Ge1 Mn1 Rh1 Ti1 in F-43m, No. 216, biaxial ε_∥ = -0.8%, (001) plane by HISS → cell volume per atom 13 Å³/atom
Al6 As1 P2 Sb3 in P3m1, No. 156 by LDA → formation energy from the elements -0.3 eV per atom